Calculated properties

| Formula | Space group | Theory | Shear modulus [GPa] | Young's modulus [GPa] | Poisson ratio | Density [g/cm³] | Hydrostatic bulk modulus [GPa] | Universal anisotropy index |
|---|---|---|---|---|---|---|---|---|
| MnFe<sub>3</sub> | I4/mmm | r2SCAN | 57.0 | 152 | 0.33 | 7.52 | 147 | 6.5 |